Calculated properties

Calculations on Sc(CN2)Br (Pmma) with DFT-HSE06 yield a calculated band gap of 2.6 eV.

With DFT-PBE, we obtain for the scandium aluminum hafnium oxide Sc3AlHf3O12 (R3) a calculated band gap of 4.0 eV.

Calculations on the actinium tin bromide AcSn2Br7 (P2_1/m) with r²SCAN+rVV10 yield a calculated band gap of 2.5 eV.

With DFT-HSE06, we obtain for Li3Al3Sb2As2 (F-43m) a calculated band gap of 0.6 eV.

With DFT-r2SCAN, we obtain for the Na-Pd-In compound NaPdIn (P4/nmm) a calculated band gap of 0.0 eV.

Calculations on CoZn (Pm-3m) with DFT-PBE yield a calculated band gap of 0.0 eV.

Calculations on Cu3TaTe4 (P-43m) with DD-r²SCANH with spin-orbit coupling yield a calculated band gap of 1.7 eV.

Calculations on Hf7O8N4 (P1) with DFT-PBE yield a calculated band gap of 3.3 eV.

With DFT-HSE06, we obtain for the lithium manganese arsenide LiMnAs (P4/nmm) a calculated band gap of 1.4 eV.

With DFT-HSE06, we obtain for TaNTe (Pmmn) a calculated band gap of 0.0 eV.

Calculations on LuAl(BO3)2 (R-3) with DFT-r2SCAN yield a calculated band gap of 6.5 eV.

Calculations on YFe4Si2 (Pnnm) with DFT-PBE yield a calculated band gap of 0.0 eV.